DFT results

formula & system & functional & remark & ⁶⁷Zn quadrupole coupling C_Q (eQV_zz/h) [MHz] & EFG asymmetry parameter η \\
\hline
amorphous InGaZnO_x (In/Ga/Zn molar ratio 3/1/1) & Zn atom (bonded to 4 O; 2.85 Å from the defect) at an O vacancy with one H 2.7 Å away (charge -1; as H on metal; the missing O was bonded to 4 In; the metals nearest to the vacant site are In at 1.9 Å, In at 2.3 Å, In at 2.6 Å, In at 2.7 Å and In at 2.8 Å) & r²SCAN & such values missed their lab check; a learned potential made the glass; it may ionize in a larger cell; metals trap two of the electrons, and in HSE06 such forms are almost never as stable as charge +1 & -24.0 & 0.60 \\